Q: What does optB88-vdW//rev-vdW-DF2 give for the reaction HCOOH* + O* → HCOO* + OH* on Ru(10-15) (remark: the same calculation in rev-vdW-DF2 missed its lab check; the barrier may be too low, as DFT didn't follow the whole path)?
A: The transition-state energy relative to the separately adsorbed reactants is 0.36 eV.

Q: What does r²SCAN+rVV10//rev-vdW-DF2 give for the reaction Ti(N(CH3)2)2Cl* + AlH(CH3)2Cl* → Ti(N(CH3)2)2(CH3)Cl* + AlH(CH3)Cl* on Al-terminated γ-TiAl(110) (remark: the same calculation in rev-vdW-DF2 missed its lab check; a bond is so stretched that an adsorbate may be little more than its pieces; a lower path, on which other bonds change too, may exist; the barrier may be far too high, as the path may not begin at the reactant's lowest pose; the slab's lower magnetic state isn't used)?
A: The transition-state energy relative to the separately adsorbed reactants is 1.68 eV.

Task: estimate the rev-vdW-DF2 result for the elementary step CHCHO* + O* → CHCO* + OH* on Rh(211) (remark: this method missed its lab check).
Answer: transition-state energy relative to the separately adsorbed reactants 1.46 eV

Task: estimate the r²SCAN+rVV10//rev-vdW-DF2 result for the reaction Mo(EtCp)2* + O* → Mo(EtCp)* + cyclo[C(CH2CH3)(O)CHCHCHCH]* on Mo(110) (remark: the same calculation in rev-vdW-DF2 missed its lab check; the saddle is only one stage's, and another may be higher; a lower path, on which other bonds change too, may exist; DFT didn't follow the whole path).
Answer: transition-state energy relative to the separately adsorbed reactants 3.04 eV

Task: estimate the rev-vdW-DF2 result for the step from H2O* + Cl* to HCl* + OH* on the C49-TiSi2(021) slab terminated by silicon (axes chosen so that b > c > a) (remark: this method missed its lab check).
Answer: transition-state energy relative to the separately adsorbed reactants 0.70 eV

Task: estimate the optB88-vdW//rev-vdW-DF2 result for the elementary step CH3CC* + O* → CH2CC* + OH* on W(110) (remark: the same calculation in rev-vdW-DF2 missed its lab check).
Answer: transition-state energy relative to the separately adsorbed reactants 1.80 eV

Task: estimate the r²SCAN+rVV10//rev-vdW-DF2 result for cyclo[C(CH2)CCHCHCH]* + O* → cyclo[C(CH)CCHCHCH]* + OH* on Pt(111) (remark: the same calculation in rev-vdW-DF2 missed its lab check).
Answer: transition-state energy relative to the separately adsorbed reactants 1.86 eV

Q: What does r²SCAN+rVV10//rev-vdW-DF2 give for RhCl(CO)2(ad) + SiCl3(ad) → Rh(CO)2(ad) + SiCl4(ad) on RhSi(011) (MnP prototype, Si termination, b < a < c) (remark: the same calculation in rev-vdW-DF2 missed its lab check; the path may rise further; only an estimate, as no saddle converged; the top lies below the separated reactants or products)?
A: The transition-state energy relative to the separately adsorbed reactants is 0.60 eV.

Q: What does RPBE//rev-vdW-DF2 give for the reaction Mo(N(CH3)2)* + H* → Mo* + HN(CH3)2* on Si-terminated Mo5Si3(110) (remark: only an estimate, as no saddle converged)?
A: The transition-state energy relative to the separately adsorbed reactants is 1.50 eV.

Q: What does RPBE//rev-vdW-DF2 give for the MoBr4* + H* -> MoBr3* + HBr* step on the Si-terminated tetragonal MoSi2(112) slab (remark: only an estimate, as no saddle converged; further bonds break past the saddle)?
A: The transition-state energy relative to the separately adsorbed reactants is 1.46 eV.

Task: estimate the rev-vdW-DF2 result for the reaction CH3CH(CH3)NC* + O* → CH3CH(CH2)NC* + OH* on Ni(111) (remark: this method missed its lab check).
Answer: transition-state energy relative to the separately adsorbed reactants 1.58 eV

Task: estimate the RPBE//rev-vdW-DF2 result for the reaction Al(CH3CH(CH2)CH3)3* + Ti(N(CH3)2)2Cl2* → Al(CH3CH(CH2)CH3)3Cl* + Ti(N(CH3)2)2Cl* on Al-terminated Al3Ti(110).
Answer: transition-state energy relative to the separately adsorbed reactants 0.14 eV

Task: estimate the rev-vdW-DF2 result for the reaction Al(N(CH3)2)2* + TaF5* → Al(N(CH3)2)2F* + TaF4* on Al-terminated Al3Ta(110) (remark: this method missed its lab check).
Answer: transition-state energy relative to the separately adsorbed reactants 0.09 eV

Q: What does r²SCAN+rVV10//rev-vdW-DF2 give for the conversion of SiN(CH3)2* + H* to HN(CH3)2* + Si* over PtSi(011) with Si termination (b the shortest axis, c the longest) (remark: the same calculation in rev-vdW-DF2 missed its lab check; the saddle is only one stage's, and another may be higher; DFT didn't follow the whole path)?
A: The transition-state energy relative to the separately adsorbed reactants is 1.92 eV.

Q: What does r²SCAN+rVV10//rev-vdW-DF2 give for the elementary step CH3C(N)NC(CH2)O* + O* → CH3C(N)NC(CH)O* + OH* on Cu(111) (remark: the same calculation in rev-vdW-DF2 missed its lab check)?
A: The transition-state energy relative to the separately adsorbed reactants is 1.30 eV.

Q: What does RPBE//rev-vdW-DF2 give for the reaction SiCH3* + H* → CH4* + Si* on Si-terminated CoSi2(111)?
A: The transition-state energy relative to the separately adsorbed reactants is 2.37 eV.

Task: estimate the optB88-vdW//rev-vdW-DF2 result for the reaction Mo(N(CH3)2)2* + H* → Mo(N(CH3)2)* + HN(CH3)2* on Mo/N-terminated β-Mo2N(001) (remark: the same calculation in rev-vdW-DF2 missed its lab check; the saddle is only one stage's, and another may be higher; DFT didn't follow the whole path).
Answer: transition-state energy relative to the separately adsorbed reactants 1.60 eV

Q: What does RPBE//rev-vdW-DF2 give for the reaction H2O* + O* → 2 OH* on Sc/Si-terminated ScSi(010) (axes c < a < b) (remark: the program warned about an electronic state; a lower minimum lies just before the saddle; the top lies below the separated reactants or products)?
A: The transition-state energy relative to the separately adsorbed reactants is -0.15 eV.

Task: estimate the r²SCAN+rVV10//rev-vdW-DF2 result for the elementary step CH3CHC* + O* → CH2CHC* + OH* on Co(0001) (remark: the same calculation in rev-vdW-DF2 missed its lab check).
Answer: transition-state energy relative to the separately adsorbed reactants 1.02 eV

Task: estimate the r²SCAN+rVV10//rev-vdW-DF2 result for the reaction NbCl5* + SiI3* → NbCl4* + SiClI3* on Si-terminated NbSi2(10-12) (remark: the same calculation in rev-vdW-DF2 missed its lab check; a lower path, on which other bonds change too, may exist; further bonds break past the saddle).
Answer: transition-state energy relative to the separately adsorbed reactants 1.15 eV

Task: estimate the optB88-vdW//rev-vdW-DF2 result for the reaction Ir(C2H4)2(Cp)* + H* → Ir(C2H4)2* + CpH* on Ir(111) (remark: the same calculation in rev-vdW-DF2 missed its lab check; the path may rise further; only an estimate, as no saddle converged).
Answer: transition-state energy relative to the separately adsorbed reactants 1.28 eV

Q: What does rev-vdW-DF2 give for the reaction Ru(acac)3* + H* → Ru(acac)2* + Hacac* on Ru/Si-terminated CsCl-type RuSi(110) (Hacac: acetylacetone (enol), acac: acetylacetonate) (remark: this method missed its lab check; the path may rise further; only an estimate, as no saddle converged)?
A: The transition-state energy relative to the separately adsorbed reactants is 1.27 eV.

Task: estimate the RPBE//rev-vdW-DF2 result for the reaction HCl* + O* → OH* + Cl* on Ni/Si-terminated NiSi(111) precovered with 10.4 O per nm² (1.16 nm² cell) (remark: the surface itself rearranges; the layer rearranges into a lower form than its reference; the layer has a lower arrangement that the search missed; the layer rearranges into a higher form than its reference, and a lower one may exist; the search may have missed a lower arrangement of the layer; may include a further rebuilding of the surface; the top lies below the separated reactants or products).
Answer: transition-state energy relative to the separately adsorbed reactants -0.07 eV